Q: What does HSE06 give for Sb on Ge's site next to a vacancy of Ge in rutile GeO2 [P42/mnm] (charge -2, spin 1/2, about C1 symmetry, nucleus: O with 2 Ge at 1.77 to 1.78 Å, 2.94 Å from the atom with the most spin) (remark: the sign means little, as η is near 1)?
A: The ¹⁷O NQCC is -6.96 MHz and the quadrupolar asymmetry parameter η_Q is 0.94.

Task: estimate the r²SCAN molecular dynamics result for one impact of a neutral 25 eV Ar atom on α-quartz SiO2(0001) slab carrying 9.7 geminal silanols per nm², onto which 2.8 HF per nm² were placed (incident along the normal, on a line that passes 1.49 Å from H 2.4 Å above the top and 1.65 Å from O 1.6 Å above the top, slab at 0 K, depths below the host's highest atom, negative above it) (remark: the total energy wasn't well conserved; one trajectory, not a mean).
Answer: kinetic energy of the projectile at t = 38.4 fs 10.06 eV, kinetic energy of the projectile at t = 39.9 fs 8.33 eV, kinetic energy of the projectile at t = 81.2 fs 0.50 eV, kinetic energy of the projectile at t = 158.7 fs 0.57 eV, kinetic energy of the projectile at t = 250.9 fs 1.01 eV and kinetic energy of the projectile at t = 304.8 fs 1.05 eV

Task: estimate the HSE06 result for a substitutional Co impurity at the Ta site in ferroelectric LiTaO3.
Answer: Co–O nearest-neighbour bond length for charge -3 2.03 angstrom and off-center displacement of Co (charge state -3) 0.01 angstrom

Task: estimate the RPBE//rev-vdW-DF2 result for CO on RuAl(110) with mixed Al/Ru termination (1.01 nm² cell) (remark: not checked against measurements).
Answer: integral adsorption energy per adsorbate at 1.0 nm⁻² (negative if bound) -1.89 eV, integral adsorption energy per adsorbate at 3.9 nm⁻² (negative if bound) -1.91 eV, integral adsorption energy per adsorbate at 5.9 nm⁻² (negative if bound) -1.89 eV, integral adsorption energy per adsorbate at 7.9 nm⁻² (negative if bound) -1.82 eV, integral adsorption energy per adsorbate at 8.9 nm⁻² (negative if bound) -1.66 eV and integral adsorption energy per adsorbate at 9.9 nm⁻² (negative if bound) -1.52 eV

Q: What does HSE06 give for Ga on Hf's site near the interface of amorphous HfO2 on amorphous InGa3Zn2O8 (1.5 Å into the amorphous HfO2 from interface 2, at a site bonded to 6 O) (remark: one site in one model; a metastable level; includes a wider rearrangement of the stack; involves a charge at which the stack's own anions bond to each other; this method missed its lab check; includes rebonding)?
A: The ΔQ between the relaxed geometries of charge states +1 and 0 is 18.4 amu^½ Å.

Task: estimate the G0W0@ωB97X-D3(BJ)//ωB97X-D3(BJ) result for gaseous HfCl3(OH) (name: trichloro(hydroxo)hafnium) (remark: not checked against measurements).
Answer: binding energy of occupied level 1 counted down from the HOMO, degenerate levels counted once 11.8 eV, binding energy of occupied level 2 counted down from the HOMO, degenerate levels counted once 12.0 eV, binding energy of occupied level 3 counted down from the HOMO, degenerate levels counted once 12.5 eV, binding energy of occupied level 4 counted down from the HOMO, degenerate levels counted once 12.6 eV, binding energy of occupied level 5 counted down from the HOMO, degenerate levels counted once 13.1 eV and binding energy of occupied level 6 counted down from the HOMO, degenerate levels counted once 13.7 eV

Task: estimate the transition-state theory on r²SCAN+rVV10 result for the reaction Si-CH3 + H2S → Si-SH + CH4 of one molecule with one Si-CH3 bond in porous methylated silica glass (SiCOH) containing two CH3 groups per three Si (modeled by Si27C18O45H54) (at one 1.84 Å bond picked for a low transition state, with the attacked Si bonded to 3 O and 1 C, and the leaving C to 3 H and 1 Si at angles of 111°, 111° and 111° to the bond) (remark: not checked against measurements; the glass is a bond-switching model; may be several orders of magnitude too high; no tunnelling or back reaction).
Answer: log10(k/s⁻¹) at 25 °C, with the molecule already next to the bond -29.5 and base-10 logarithm of the per-bond reaction rate in s⁻¹ under equilibrium with the gas phase (p = 1 bar, T = 25 °C) -30.4

Task: estimate the transition-state theory with Eckart tunneling on r²SCAN-D4//ωB97X-D3(BJ) result for the gas-phase ligand exchange MoCp2Cl2 + AlCl3 → MoCpCl3 + AlCpCl2 (remark: not checked against measurements; one step's saddle wasn't found in DFT; needs a change of spin, so may be far slower; another path, which needs no crossing of spins, may set the rate; the pair may be trapped as a complex).
Answer: log10 k (k in cm³ molecule⁻¹ s⁻¹, 100 °C, triplet path, high-pressure limit) -18.8, log10 k (k in cm³ molecule⁻¹ s⁻¹, 200 °C, triplet path, high-pressure limit) -18.0, log10 k (k in cm³ molecule⁻¹ s⁻¹, 300 °C, triplet path, high-pressure limit) -17.4 and log10 k (k in cm³ molecule⁻¹ s⁻¹, 400 °C, triplet path, high-pressure limit) -17.0

Q: What does LAK on r²SCAN geometries give for Zn2SnO4 (P4122) with F on 6.25% of the O sites (3.1×10²¹ cm⁻³) (periodic array of neutral dopants, site beside 3 Zn and 1 Sn, at the undoped r2SCAN lattice, site symmetry 1, no spin-orbit coupling) (remark: not checked against measurements; another form is close in energy, and other methods may prefer it)?
A: The Fermi energy measured from the bottom of the conduction band for rigid filling of the undoped host bands with as many electrons is 1.902 eV and the rigid-band density of states at the Fermi level of the undoped host at the same electron concentration is 3.5e+21 per eV per cm³.

Q: What does HSE06 give for Os on Si's site in 4H-SiC [P63mc] (4H polytype, charge +1, spin 1/2, on the quasi-cubic site of Si, about Cs symmetry, nucleus: Os with 4 C at 1.95 to 1.98 Å, part of the defect and with the most spin) (remark: transition-metal guests' couplings missed their lab check; much of the isotropic part may be the PAW potential's error; the PAW potential made test molecules' isotropic parts too large; the orbital term is left out, and may be large; the isotropic part lacks core polarization; in a test radical the isotropic part was over 25% off the all-electron value)?
A: The ¹⁸⁹Os isotropic hyperfine coupling constant is -182 MHz.

Task: estimate the PBEsol result for polar orthorhombic (Pca21) ZrO2 ((011) film at -1% biaxial strain, uniform polarization reversal with oxygen crossing the cation planes, through Pbcm) (remark: the same calculation in r2SCAN+rVV10 missed its lab check; real films switch at far lower fields).
Answer: intrinsic coercive field for forward switching, from the steepest slope of the energy path 14.7 MV/cm and intrinsic coercive field for backward switching, from the steepest slope of the energy path 14.7 MV/cm

Task: estimate the PBEsol result for the band of the antisymmetric deformation of CH3 bonded to C (the higher in wavenumber of 2 such; 3 modes per cell) at the reacting site after the step ZnEt2 → ZnEt* + Et* on clean Rh(111) surface (1.0 nm² cell) (remark: not checked against measurements; the product may have lower forms).
Answer: per-cell infrared absorption intensity for light polarized normal to the surface 1.4 km/mol